Simulation summary

cubic Mo3Al (Pm-3n), P at a vacancy trap on the Mo sublattice, P with 11 Mo and 1 Al neighbors, one Al leaving its site to form the antisite Al_Mo by DFT (r2SCAN) -> ħω_min of the three P normal modes (frozen host) 26 meV, intermediate ħω of the three localized P modes in a rigid host lattice 30 meV, vibrational quantum hν of P in a rigid host (stiffest of three modes) 30 meV